Computed values

| formula | symmetry | method | remark | highest zone-center phonon [cm⁻¹] |
|---|---|---|---|---|
| ordered HfIn0.5Ga0.5 | Amm2 | PET-OMat-S (machine-learned potential) | without LO-TO splitting | 215 |
| AgCuGa2O4 | P-6m2 | r2SCAN meta-GGA | without LO-TO splitting | 741 |
| LiTiRhGe | F-43m | WC | without LO-TO splitting | 440 |
| NaGdSe2 | R-3m | PBEsol0 | without LO-TO splitting | 191 |